Calculated properties

Y4OsBr4 (C2/c)
functional: r2SCAN+rVV10
elastic tensor component C46: -1.4 GPa